DFT results

RPBE gives germanium grain boundary diffusion in fcc gold at the Σ9 (221)[1-10] symmetric tilt GB (remark: the same calculation in r2SCAN missed its lab check) a segregation energy from the energetically most favorable site in bulk gold (negative if exothermic) of -0.24 eV.